Simulation summary

crystal	space group	theory	volume [Å3/atom]
VWRhNi	Pmmm	PBEsol	13